DFT results

formula, system, theory, remark, result
"hydroxylated (-111) surface of monoclinic HfO2 with terminal and bridging OH coverages of 2.3 and 2.3 nm⁻², respectively", "reaction O-H* + RuO4 → O-RuO3(OH)*, supercell area of 1.31 nm²", r²SCAN+rVV10, other bonds change too; the reference surface relaxed to a lower form; the surface rearranged as it relaxed, newly formed H-O bond length in the product 0.97 Å; newly formed Ru-O bond length in the product 1.85 Å
"disordered RuO2 layer on Ru(0001), with 3.8 OH per nm² (a model of ruthenium's native oxide), carrying the product of O-H* + RuO4 → O-RuO3(OH)*", "reaction RuO3(OH)* + H2 → RuHO2(OH)2*, supercell area of 1.57 nm²", r²SCAN+rVV10, its electronic state is in doubt; one patch of a glass that a learned potential made; the reference surface relaxed to a lower form; the surface rearranged as it relaxed, newly formed H-O bond length in the product 0.97 Å; newly formed Ru-H bond length in the product 1.59 Å
"O-Ru(C6H6)(chd·H)*-modified a-TiO2 (4.1 OH per square nanometre), the chemisorbed product of O-H* + Ru(C6H6)(chd) → O-Ru(C6H6)(chd·H)*", "reaction Ru(C6H6)(chd·H)* + H2 → RuH(C6H6)(chd·H)* + H* (with that H on an atom that held the fragment), supercell area of 1.46 nm²", r²SCAN+rVV10, "a product has no bond to the surface, and might desorb; one patch of a glass that a learned potential made; other bonds change too", newly formed H-O bond length in the product 0.99 Å; newly formed Ru-H bond length in the product 1.60 Å
"β-Si3N4(0001) with 6.0 OH and 6.0 NH per nm², carrying the product of O-H* + Ru(EtCp)(dmpd) → O-Ru(EtCp)* + Hdmpd", "reaction Ru(EtCp)* + H2 → RuH(EtCp)* + H* (with that H on an atom that held the fragment), 1.50 nm² cell", r²SCAN+rVV10, the reference surface relaxed to a lower form; the slab has a lower form, newly formed H-O bond length in the product 0.97 Å; newly formed Ru-H bond length in the product 1.67 Å